First-principles data

tokyoite (Ba₂HMnO₉V₂) | r2SCAN + spin-orbit coupling | MCA constant 0.067 MJ/m³ | magnetocrystalline anisotropy energy 0.086 meV per magnetic atom | magnetocrystalline anisotropy field μ₀H_A 0.74 T | κ (magnetic hardness) 1.28 | upper limit of the energy product 10 kJ/m³
Ba2MnSnO6 [Fm-3m] | r2SCAN + spin-orbit coupling | MCA constant 0.0016 MJ/m³ | magnetocrystalline anisotropy energy 0.0013 meV per magnetic atom
Fe₂Pd₉Sc [P4/mmm] | r2SCAN + spin-orbit coupling | MCA constant -0.067 MJ/m³ | magnetocrystalline anisotropy energy -0.037 meV per magnetic atom
Pt₈Ru [I4/mmm] | r2SCAN + spin-orbit coupling | MCA constant 1.02 MJ/m³ | magnetocrystalline anisotropy energy 0.87 meV per magnetic atom | magnetocrystalline anisotropy field μ₀H_A 5.6 T | κ (magnetic hardness) 2.46 | upper limit of the energy product 42 kJ/m³
CoFe₅Ta₆ [Immm] | r2SCAN + spin-orbit coupling | MCA constant 0.079 MJ/m³ | magnetocrystalline anisotropy energy 0.014 meV per magnetic atom
Sc2Co3Sn [P63/mmc] | r2SCAN + spin-orbit coupling | MCA constant -0.90 MJ/m³ | magnetocrystalline anisotropy energy -0.18 meV per magnetic atom
CrFeP2 [Pmc21] | r2SCAN + spin-orbit coupling | MCA constant 0.18 MJ/m³ | magnetocrystalline anisotropy energy 0.026 meV per magnetic atom
Co₈MgY₃ [R3m] | r2SCAN + spin-orbit coupling | MCA constant 0.48 MJ/m³ | magnetocrystalline anisotropy energy 0.067 meV per magnetic atom | magnetocrystalline anisotropy field μ₀H_A 1.9 T | κ (magnetic hardness) 1.21 | upper limit of the energy product 82 kJ/m³
LaSi₃V [P6₃/mmc] | r2SCAN + spin-orbit coupling | MCA constant -0.029 MJ/m³ | magnetocrystalline anisotropy energy -0.016 meV per magnetic atom
V3Mn2Ni [P4/mmm] | r2SCAN + spin-orbit coupling | MCA constant -0.50 MJ/m³ | magnetocrystalline anisotropy energy -0.048 meV per magnetic atom
Fe₃Ir [P4/mmm] | r2SCAN + spin-orbit coupling | MCA constant -4.57 MJ/m³ | magnetocrystalline anisotropy energy -0.48 meV per magnetic atom
GaMn₄Pt₁₅ [P4/mmm] | r2SCAN + spin-orbit coupling | MCA constant 0.41 MJ/m³ | magnetocrystalline anisotropy energy 0.19 meV per magnetic atom | magnetocrystalline anisotropy field μ₀H_A 1.4 T | κ (magnetic hardness) 0.99 | upper limit of the energy product 104 kJ/m³
AsFeTa₄ [P4/mcc] | r2SCAN + spin-orbit coupling | MCA constant 0.13 MJ/m³ | magnetocrystalline anisotropy energy 0.079 meV per magnetic atom
C26H32Cl2MnN4O2 [P-1] | r2SCAN + spin-orbit coupling | MCA constant 0.0073 MJ/m³ | magnetocrystalline anisotropy energy 0.027 meV per magnetic atom
Co₂MnNa₂O₆ [C2/m] | r2SCAN + spin-orbit coupling | MCA constant 0.034 MJ/m³ | magnetocrystalline anisotropy energy 0.024 meV per magnetic atom
BCCoHf [P4/nmm] | r2SCAN + spin-orbit coupling | MCA constant -0.075 MJ/m³ | magnetocrystalline anisotropy energy -0.019 meV per magnetic atom
Al₂CrNiRh₂Ti₂ [P-4m2] | r2SCAN + spin-orbit coupling | MCA constant -0.041 MJ/m³ | magnetocrystalline anisotropy energy -0.014 meV per magnetic atom
cubic double perovskite Ba₂O₆OsSc | r2SCAN + spin-orbit coupling | MCA constant 2.85 MJ/m³ | magnetocrystalline anisotropy energy 2.4 meV per magnetic atom
MgPd₆Rh [P4/mmm] | r2SCAN + spin-orbit coupling | MCA constant 0.95 MJ/m³ | magnetocrystalline anisotropy energy 0.71 meV per magnetic atom | magnetocrystalline anisotropy field μ₀H_A 8.7 T | κ (magnetic hardness) 4.00 | upper limit of the energy product 15 kJ/m³
CrOCl [Pmmn] | r2SCAN + spin-orbit coupling | MCA constant 0.12 MJ/m³ | magnetocrystalline anisotropy energy 0.037 meV per magnetic atom
MnNbRh₂ [Pmmn] | r2SCAN + spin-orbit coupling | MCA constant 0.27 MJ/m³ | magnetocrystalline anisotropy energy 0.10 meV per magnetic atom
HfNbNi2Si4 [P4mm] | r2SCAN + spin-orbit coupling | MCA constant -0.15 MJ/m³ | magnetocrystalline anisotropy energy -0.053 meV per magnetic atom
CrHf₂Zn [P4/mmm] | r2SCAN + spin-orbit coupling | MCA constant 4.91 MJ/m³ | magnetocrystalline anisotropy energy 2.2 meV per magnetic atom | magnetocrystalline anisotropy field μ₀H_A 49 T | κ (magnetic hardness) 9.80 | upper limit of the energy product 13 kJ/m³
Ta3NbFe8 [R3m] | r2SCAN + spin-orbit coupling | MCA constant 0.093 MJ/m³ | magnetocrystalline anisotropy energy 0.012 meV per magnetic atom
B₂CrO₄ [C2/c] | r2SCAN + spin-orbit coupling | MCA constant 0.12 MJ/m³ | magnetocrystalline anisotropy energy 0.043 meV per magnetic atom
B₂Mn₅Sc₂Ta [P4/mbm] | r2SCAN + spin-orbit coupling | MCA constant 1.79 MJ/m³ | magnetocrystalline anisotropy energy 0.29 meV per magnetic atom | magnetocrystalline anisotropy field μ₀H_A 5.2 T | κ (magnetic hardness) 1.74 | upper limit of the energy product 148 kJ/m³
Co2PdPt8 [C2/m] | r2SCAN + spin-orbit coupling | MCA constant 4.71 MJ/m³ | magnetocrystalline anisotropy energy 2.4 meV per magnetic atom | magnetocrystalline anisotropy field μ₀H_A 25 T | κ (magnetic hardness) 5.22 | upper limit of the energy product 43 kJ/m³
Fe₃GeZn [R-3m] | r2SCAN + spin-orbit coupling | MCA constant -1.09 MJ/m³ | magnetocrystalline anisotropy energy -0.16 meV per magnetic atom
AlCo₁₄ [P4₂/mnm] | r2SCAN + spin-orbit coupling | MCA constant -1.01 MJ/m³ | magnetocrystalline anisotropy energy -0.075 meV per magnetic atom
La₂O₆ScV [P2₁/c] | r2SCAN + spin-orbit coupling | MCA constant 0.0021 MJ/m³ | magnetocrystalline anisotropy energy 0.0017 meV per magnetic atom
CoRuIr6 [P4/mmm] | r2SCAN + spin-orbit coupling | MCA constant 2.22 MJ/m³ | magnetocrystalline anisotropy energy 1.5 meV per magnetic atom
CoCuHf₄ [P4/mmm] | r2SCAN + spin-orbit coupling | MCA constant -1.75 MJ/m³ | magnetocrystalline anisotropy energy -1.2 meV per magnetic atom